{"formula": "amorphous SiBCN with 8% H", "xc": "DD-PBE0 on r2SCAN+rVV10 cells", "remark": "the glass is a bond-switching model", "calculated gap with tail states [eV]": 4.23}
{"formula": "densified amorphous SiO2", "xc": "HSE06 on r2SCAN+rVV10 cells", "remark": "the glass is a bond-switching model", "calculated gap with tail states [eV]": 7.54}
{"formula": "amorphous AlN", "xc": "r2SCAN on r2SCAN+rVV10 cells", "remark": "a learned potential made the glass", "calculated gap with tail states [eV]": 2.81}
{"formula": "amorphous In-Ga-Zn oxide (In:Ga:Zn = 3:2:1)", "xc": "G0W0@r2SCAN", "remark": "a learned potential made the glass; larger cells give narrower gaps", "calculated gap with tail states [eV]": 2.80}
{"formula": "amorphous indium tungsten oxide with In:W = 5:1", "xc": "DD-PBE0", "remark": "a learned potential made the glass; not checked against measurements; larger cells give narrower gaps", "calculated gap with tail states [eV]": 3.59}
{"formula": "amorphous indium titanium oxide with In:Ti = 5:1", "xc": "DD-PBE0", "remark": "a learned potential made the glass; not checked against measurements; larger cells give narrower gaps", "calculated gap with tail states [eV]": 3.28}
{"formula": "amorphous InGaZnO with metal composition In:Ga:Zn = 5:1:3 in atomic ratio", "xc": "HSE", "remark": "a learned potential made the glass; this method's gaps are too narrow, to judge by measurements; larger cells give narrower gaps", "calculated gap with tail states [eV]": 2.14}
{"formula": "silicon-rich hydrogenated amorphous silicon nitride (SiN:H) with 13% H", "xc": "HSE06 on r2SCAN+rVV10 cells", "remark": "the glass is a bond-switching model", "calculated gap with tail states [eV]": 3.29}
{"formula": "amorphous-phase ZnSnO3", "xc": "HSE06 on r2SCAN+rVV10 cells", "remark": "a learned potential made the glass", "calculated gap with tail states [eV]": 2.41}
{"formula": "amorphous In-Sn oxide (In:Sn = 5:1)", "xc": "DD-PBE0", "remark": "a learned potential made the glass; not checked against measurements; larger cells give narrower gaps", "calculated gap with tail states [eV]": 2.52}
{"formula": "amorphous-phase As2Se3", "xc": "DD-PBE0 on r2SCAN+rVV10 cells", "remark": "a learned potential made the glass", "calculated gap with tail states [eV]": 2.00}
{"formula": "amorphous-phase GeS2", "xc": "DD-PBE0 on r2SCAN+rVV10 cells", "remark": "a learned potential made the glass", "calculated gap with tail states [eV]": 2.92}